Calculated properties

antiperovskite Na₃OCl(210), terminated by a half-occupied layer of NaCl over Na₂O, from the bulk band edges | HSE06 hybrid DFT | conduction band minimum below the vacuum level 1.49 eV
Hf₂N₂S(0001) (P3̄m1, No. 164), terminated by a half-occupied layer of S over Hf, from the bulk band edges | HSE06 hybrid DFT | ionization potential (IP) 6.74 eV
wurtzite aluminum nitride, complex formed by a nitrogen self-interstitial and sulfur substituting for nitrogen | PBE0 | binding energy of the complex (S_N• + Nᵢ× -> (S_N-Nᵢ)•, > 0 is attractive) -0.46 eV | binding energy of the complex (S_N• + Nᵢ′ -> (S_N-Nᵢ)×, > 0 is attractive) 0.83 eV
AgYBaTe₃ (Cmcm, No. 63), hydrogen in an interstitial position | r2SCAN+rVV10 with HSE06 band edges (remark: further charges may be stable) | E(+1/-1) - E_VBM 0.62 eV | E_CBM - E(+1/-1) 0.74 eV
Pd₂YSi₂ (I4/mmm, No. 139), neutral yttrium vacancy, μ_Y at the Y-rich limit | r2SCAN meta-GGA | defect formation energy 4.65 eV
lithium hexafluorostannate(110) (P4₂/mnm, No. 136), terminated by F (out of 3 F) over 2 F (out of 3 F) and Li₄Sn₂F₆, from the bulk band edges | HSE06 hybrid DFT | conduction band minimum below the vacuum level 4.25 eV
ZnMgO₂(112̄0) (R3̄m, No. 166), terminated by ZnMgO2 over ZnMgO2 | r2SCAN meta-GGA | outward relaxation of surface Mg atoms relative to the slab center -0.11 Å | outward relaxation of surface Zn atoms relative to the slab center -0.15 Å | outward relaxation of surface O atoms relative to the slab center -0.05 Å
Nb₂Te₃O₁₁(011) (P2₁2₁2, No. 18), terminated by O (out of TeO₂) over O, O, Te, O, TeO (out of TeO₂) and O | r2SCAN meta-GGA | surface formation energy 0.59 J m⁻²
MoWS₄ (P3̄m1, No. 164), iron substituting for tungsten, growth conditions giving the lowest defect formation energy | r2SCAN+rVV10 with HSE06 band edges (remark: further charges may be stable) | midgap formation energy 2.21 eV
ZB indium(III) phosphide, complex formed by a phosphorus vacancy and beryllium substituting for indium | HSE06 hybrid DFT | binding energy of the complex (Fermi level at the valence band maximum, > 0 is attractive) 1.25 eV | binding energy of the complex (Fermi level in the middle of the gap, > 0 is attractive) 0.72 eV | binding energy of the complex (Fermi level at the conduction band minimum, > 0 is attractive) 0.18 eV | binding energy of the complex (neutral defects, > 0 is attractive) 1.94 eV
L12 Pd3Sn (Pm-3m), (110) surface, ending in half a plane of Pd over PdSn | r2SCAN meta-GGA | scalar surface stress ½ Tr f (positive if tensile) 1.1 N/m
rock-salt potassium hydride(110), terminated by KH over KH, from the bulk band edges | r2SCAN meta-GGA | ionization potential (IP) 4.16 eV
Cu(BF4)2 (C2/m), (010) surface, ending in 2 F over CuB2F4, from the bulk band edges | r2SCAN+rVV10 | ionization potential (IP) 8.56 eV
alpha-Al2O3 (R-3c), Ge on Al's site next to Ti on Al's site | PBE0 (remark: some electrons of Ge_Al–Ti_Al(-3) may be the host's own) | E(-2/-3) - E_VBM 8.24 eV | E(-3/-4) - E_VBM 8.27 eV
GeO2, Ag migration by the interstitial mechanism, rutile, charge +1 | RPA+ on HSE06's orbitals (remark: this method missed its lab check) | barrier height for migration in the [0 0 1] direction 0.17 eV
half-Heusler YPdSb (F-43m), O on Sb's site | r2SCAN with HSE06 band edges | E(0/-1) - E_VBM 0.22 eV | E_CBM - E(0/-1) 0.22 eV